According to DFT-HSE06, a vacancy of Si in zinc-blende SiGe (F-43m) (an ordered alloy, charge -1, spin 3/2, about Td symmetry, nucleus: Ge with 3 Si at 2.42 Å, with the most spin, mean of 4 alike) (remark: the isotropic part lacks core polarization) has an a_iso(⁷³Ge) of -75.4 MHz and a b(⁷³Ge) (hyperfine tensor with A∥ = a + 2b) of -5.33 MHz.

According to DFT-HSE06, a B-vacancy complex (VGe–BGe) in diamond-cubic Ge (at the measured lattice, charge 0, spin 1/2, about Cs symmetry, nucleus: Ge with 4 Ge at 2.45 to 2.47 Å, 2.47 Å from the atom with the most spin, mean of 2 alike) (remark: sensitive to the k-mesh; the isotropic part lacks core polarization) has an a_iso(⁷³Ge) of -6.83 MHz and a b(⁷³Ge) (hyperfine tensor with A∥ = a + 2b) of -2.24 MHz.

According to DD-PBE0 on HSE06 geometries, a vacancy of Ge in α-quartz GeO2 (P3121) (charge -3, spin 1/2, about C1 symmetry, nucleus: Ge with 4 O at 1.73 to 1.74 Å, 4.46 Å from the atom with the most spin) (remark: this charge is never the stable one; the isotropic part lacks core polarization) has an a_iso(⁷³Ge) of 0.78 MHz and a b(⁷³Ge) (hyperfine tensor with A∥ = a + 2b) of 0.04 MHz.

According to PBEsol on HSE06 geometries, the Si self-interstitial next to a substitutional Ge impurity (Si_i–Ge_Si) in Si-I (charge -1, spin 1/2, about Cs symmetry, nucleus: Ge with 4 Si at 2.34 to 2.53 Å, part of the defect and with the most spin) (remark: probably depends on the cell's size; sensitive to the k-mesh; the isotropic part lacks core polarization) has an a_iso(⁷³Ge) of -0.17 MHz and a b(⁷³Ge) (hyperfine tensor with A∥ = a + 2b) of -4.94 MHz.

According to DD-PBE0 on HSE06 geometries, C on O's site next to Ge on Si's site in α-quartz SiO2 (P3221) (charge -1, spin 1/2, about C1 symmetry, nucleus: Ge with 3 O at 1.78 Å and 1 C at 1.82 Å, part of the defect, 1.82 Å from the atom with the most spin) (remark: the isotropic part lacks core polarization) has an a_iso(⁷³Ge) of 31.3 MHz and a b(⁷³Ge) (hyperfine tensor with A∥ = a + 2b) of -1.88 MHz.

At the DD-PBE0 on HSE06 geometries level, Ge on Si's site next to interstitial H in beta-Si3N4 (P63/m) (charge 0, spin 1/2, about Cs symmetry, nucleus: Ge with 3 N at 1.85 to 1.88 Å, part of the defect and with the most spin) (remark: this charge is never the stable one; the isotropic part lacks core polarization) shows an a_iso(⁷³Ge) of -551 MHz and a b(⁷³Ge) (hyperfine tensor with A∥ = a + 2b) of -21.6 MHz.